Computed values

An isolated 1.07 nm thick (001) slab of orthorhombic titanium disilicide (space group Fddd, #70) (with a the shortest axis and c the longest, 5 atomic layers, with 5.1 O atoms/nm² adsorbed in an ordered layer on the top face, 300 K, current along [100]) was studied in PBEsol on rescaled r2SCAN geometries (remark: not checked against measurements), where its ballistic conductance per width (Fermi level shifted by -0.2 eV) equals 5.76 G₀/nm, its ballistic conductance per width (Fermi level shifted by -0.1 eV) equals 6.22 G₀/nm, its ballistic conductance per width (Fermi level shifted by +0.1 eV) equals 6.53 G₀/nm and its ballistic conductance per width (Fermi level shifted by +0.2 eV) equals 7.17 G₀/nm.